1. Cd7ZnS6Se2 (P3m1): Stillinger-Weber (force field) volume 24.9 Å^3/atom